| Formula | Case | Theory | Remark | Result |
|---|---|---|---|---|
| amorphous SiO2 surface with an OH density of 4.1 nm⁻² | reaction O-H* + MoO2Cl2 → O-MoO2Cl* + HCl at a full inhibitor layer of 2,2,6,6-tetramethyl-3,5-heptanedione (enol) (bound by Hthd + OH* → C11H19O2* + H2O; 1.4 per nm²), less one molecule per cell,, 1.45 nm² cell, gas at 10 Pa | transition-state theory on HSE06-D3(BJ)//r2SCAN+rVV10 | not checked against measurements; one patch of a glass that a learned potential made; the slab has a lower form; with estimated vibrations | Arrhenius E_a of the reaction from the adsorbed state at 400 °C 0.62 eV; log10 of the surface reaction rate constant relative to the adsorbed state, k in s⁻¹, T = 400 °C 8.6; lg(k_rev/s⁻¹), T = 400 °C 9.4; activation energy from the local Arrhenius slope for gaseous product desorption at 400 °C 0.44 eV; log10 k_des (k_des in s⁻¹) for the gaseous product at 400 °C 12.4; log10 γ (γ = reaction probability per collision) at 400 °C -1.8 |
| amorphous HfO2 with 6.7 OH per nm² | reaction butanal → C4H7O* + H* (as an enolate), 1.19 nm² cell, gas at 10 Pa | transition-state theory on optB88-vdW//r2SCAN+rVV10 | r2SCAN+rVV10 missed its lab check on sticking probabilities; one patch of a glass that a learned potential made | Arrhenius E_a of the reaction from the adsorbed state at 250 °C 0.84 eV; log10 of the surface reaction rate constant relative to the adsorbed state, k in s⁻¹, T = 250 °C 4.5; lg(k_rev/s⁻¹), T = 250 °C 7.2; log10 of the forward rate per site in s⁻¹ at 250 °C, ignoring the reverse reaction 2.0 |
| hydroxylated monoclinic ZrO2(-111), with 4.5 bridging OH per nm² | reaction Ru(tmm)(CO)3 → Ru(tmm)(CO)2* + CO (Ru(tmm)(CO)3 = tricarbonyl(trimethylenemethane)ruthenium) at a full inhibitor layer of bis(dimethylamino)dimethylsilane (bound by SiMe2(NMe2)2 + H* → SiC4H12N* + C2H7N; 2.3 per nm²), less one molecule per cell,, 1.33 nm² cell, gas at 10 Pa | transition-state theory on optB88-vdW//r2SCAN+rVV10 | not checked against measurements; an unconfirmed saddle; with estimated vibrations | Arrhenius E_a of the reaction from the adsorbed state at 250 °C 1.52 eV; log10 of the surface reaction rate constant relative to the adsorbed state, k in s⁻¹, T = 250 °C -1.5; lg(k_rev/s⁻¹), T = 250 °C 9.3; log10 γ (γ = reaction probability per collision) at 250 °C -8.3 |
| bare TiN(100) slab | reaction Hf(NEtMe)4 → C12H31HfN4* + H* (by C-H scission, on the surface's metal atoms; Hf(NEtMe)4 = tetrakis(ethylmethylamido)hafnium), 1.16 nm² cell, gas at 10 Pa | transition-state theory on rev-vdW-DF2//r2SCAN+rVV10 | this method missed its lab check on sticking probabilities; crowded by its periodic images | Arrhenius E_a of the reaction from the adsorbed state at 250 °C 1.02 eV; log10 of the surface reaction rate constant relative to the adsorbed state, k in s⁻¹, T = 250 °C 3.1; lg(k_rev/s⁻¹), T = 250 °C 8.6; log10 γ (γ = reaction probability per collision) at 250 °C -0.4 |